DFT results

SrPtSb (P-6m2, #187), +1.5% equibiaxial strain in (0001) by WC → D(E) averaged from about 0.2 eV below to about 0.2 eV above EF 0.468 states/eV per atom, average Fermi velocity 6.053 10⁵ m/s
BaCaRuO4 (I4mm, #107), -3% equibiaxial strain in (001) by DFT (PBEsol) → D(E) averaged from about 0.2 eV below to about 0.2 eV above EF 0.415 states/eV per atom, E(ε) − E(0) 30.12 meV per atom, average in-plane normal stress (+ tensile, − compressive) -12.83 GPa
WGeO4 (I-4m2, #119) by DFT (PBEsol) → D(E) averaged from about 0.2 eV below to about 0.2 eV above EF 0.104 states/eV per atom
NbW3C2N2 (Pmm2, #25) by PW91 → D(E) averaged from about 0.2 eV below to about 0.2 eV above EF 0.209 states/eV per atom